Calculated properties

Within rev-vdW-DF2, O on an outer site of N in free-standing monolayer MoSi2N4 (remark: depends on the cell's size; such values missed their lab check) is found to have a (0/-) CTL above the VBM of 1.98 eV, a (0/-) CTL below the CBM of -0.21 eV and a defect level ε(0/-1) with respect to the vacuum level of -3.60 eV.
Sb on W's site in 2H-WS2 (P63/mmc) was studied in DD-RSH-CAM (remark: this method missed its lab check), where its (0/-) CTL above the VBM equals 0.30 eV and its (0/-) CTL below the CBM equals 1.32 eV.